At the r2SCAN+rVV10 level, tetragonal (P42/nmc) Hf0.75Zr0.25O2 with Ca on 3.12% of the cation sites and compensating vacancies on 1.56% of the O sites (stress-free, one quasi-random Hf23Zr8CaO63 cell) shows an effective coordination number of Ca of 6.6, a mean bond length of Ca of 2.319 Å, an effective coordination number of Hf of 6.6, a mean bond length of Hf of 2.136 Å, an effective coordination number of Zr of 6.6 and a mean bond length of Zr of 2.151 Å.